DFT results

[r²SCAN] tetragonal Ge2 Ni2 Pd1 Rh1 (space group P4mm): electronic density of states near the Fermi level (within about 0.4 eV) = 0.424 states/eV per atom
[r2SCAN+SOC] IrPt2Al4 (space group C2/m): electronic density of states near the Fermi level (within about 0.4 eV) = 0.130 states/eV per atom
[r²SCAN] tetragonal As1 Au5 Mg1 (space group P4/mmm), neutral Mg vacancy (V_Mg), 28-atom supercell: electronic density of states near the Fermi level (within about 0.4 eV) = 0.350 states/eV per atom
[GGA-PBEsol] tetragonal Ca1 La1 P2 Pd5 (space group P4/mmm), Y atom occupying a La lattice site (Y_La), on 1 of 4 sublattice sites: electronic density of states near the Fermi level (within about 0.4 eV) = 0.252 states/eV per atom
[r²SCAN] rhombohedral Al2 Au4 Ca1 Sc1 (space group R-3m): electronic density of states near the Fermi level (within about 0.4 eV) = 0.377 states/eV per atom
[r2SCAN+rVV10] Sr2RuPt3Ge4 (space group P-4m2), Ni substituting for Pt (4-fold site), 1 in 9: electronic density of states near the Fermi level (within about 0.4 eV) = 0.423 states/eV per atom
[GGA-PBEsol] trigonal Nb1 Ni8 Pt3 (space group P3m1), neutral Ni vacancy (V_Ni) (site 1 of 4), 36-atom supercell: electronic density of states near the Fermi level (within about 0.4 eV) = 1.361 states/eV per atom, spin polarisation in the vicinity of the Fermi level = -26.04 %, M_tot per cell = 8.524 μ_B, highest spin moment of any atom = 0.579 μ_B
[r²SCAN] cubic Nb1 V4 Zr1 (space group F-43m), Sc atom occupying a Zr lattice site (Sc_Zr), on 1 of 4 sublattice sites: electronic density of states near the Fermi level (within about 0.4 eV) = 1.671 states/eV per atom
[r2SCAN+SOC] monoclinic Ge3 Sn1 (space group Cm), Si atom occupying a Ge lattice site (Si_Ge) (site 4 of 12), on 1 of 36 sublattice sites: electronic density of states near the Fermi level (within about 0.4 eV) = 0.055 states/eV per atom
[AM05] tetragonal Cu3 Pt12 W1 (space group P4/mmm), Ni atom occupying a Pt lattice site (Ni_Pt) (site 5 of 5), 8.33% Ni doping: electronic density of states near the Fermi level (within about 0.4 eV) = 0.923 states/eV per atom, spin polarisation in the vicinity of the Fermi level = -4.07 %, M_tot per cell = 0.595 μ_B, highest spin moment of any atom = 0.339 μ_B
[GGA-PBEsol] ScCoP (space group P31m), neutral Co-on-Sc antisite, 27-atom cell: electronic density of states near the Fermi level (within about 0.4 eV) = 0.673 states/eV per atom, spin polarisation in the vicinity of the Fermi level = -1.62 %, M_tot per cell = 1.506 μ_B, highest spin moment of any atom = 0.735 μ_B
[AM05] rhombohedral Mo7 W1 (space group R-3m), Nb atom occupying a Mo lattice site (Nb_Mo) (site 1 of 3), on 1 of 28 sublattice sites: electronic density of states near the Fermi level (within about 0.4 eV) = 0.631 states/eV per atom
[r²SCAN] rhombohedral C5 Hf2 Nb2 W1 (space group R3m), P atom occupying a C lattice site (P_C) (next to 6 Hf), on 1 of 20 sublattice sites: electronic density of states near the Fermi level (within about 0.4 eV) = 0.266 states/eV per atom
[TM] tetragonal Mg1 Ru2 Sc3 (space group P4/mmm), Pt atom occupying a Ru lattice site (Pt_Ru), on 1 of 8 sublattice sites: electronic density of states near the Fermi level (within about 0.4 eV) = 0.529 states/eV per atom
[r²SCAN] TaNbMoRh (space group F-43m), neutral Rh vacancy, 32-atom cell: electronic density of states near the Fermi level (within about 0.4 eV) = 0.795 states/eV per atom
[LDA] trigonal C1 Mo1 N1 Ti1 (space group P-3m1): electronic density of states near the Fermi level (within about 0.4 eV) = 0.511 states/eV per atom
[GGA-PBEsol] orthorhombic B3 C5 Ce4 (space group Pmm2): electronic density of states near the Fermi level (within about 0.4 eV) = 0.758 states/eV per atom
[r²SCAN] tetragonal Ag1 Ba4 Zn1 (space group P4/mmm), Mg atom occupying a Zn lattice site (Mg_Zn), on 1 of 4 sublattice sites: electronic density of states near the Fermi level (within about 0.4 eV) = 1.006 states/eV per atom
[BEEF-vdW] cubic Mn2 Sb1 Ti1 (space group Fm-3m), neutral Mn vacancy (V_Mn), 32-atom supercell (remark: doubtful): electronic density of states near the Fermi level (within about 0.4 eV) = 0.798 states/eV per atom, spin polarisation in the vicinity of the Fermi level = -33.82 %, M_tot per cell = 34.01 μ_B, highest spin moment of any atom = 3.052 μ_B
[r²SCAN] Nb8AsP7 (space group Amm2), Bi substituting for P (site 3 of 5), 1 in 14: electronic density of states near the Fermi level (within about 0.4 eV) = 0.269 states/eV per atom
[r²SCAN] tetragonal Fe1 La1 P2 Ru1 (space group I-4m2), Zr atom occupying a La lattice site (Zr_La), on 1 of 5 sublattice sites: electronic density of states near the Fermi level (within about 0.4 eV) = 0.527 states/eV per atom
[GGA-PBEsol] tetragonal Ba1 Ga6 Pd1 (space group P4/mmm), Cu atom occupying a Pd lattice site (Cu_Pd), on 1 of 4 sublattice sites: electronic density of states near the Fermi level (within about 0.4 eV) = 0.305 states/eV per atom
[TM] tetragonal Pt8 Te1 (space group I4/mmm): electronic density of states near the Fermi level (within about 0.4 eV) = 0.938 states/eV per atom
[HSE03] tetragonal Hf2 Pt9 Sb1 (space group P4/mmm): electronic density of states near the Fermi level (within about 0.4 eV) = 0.291 states/eV per atom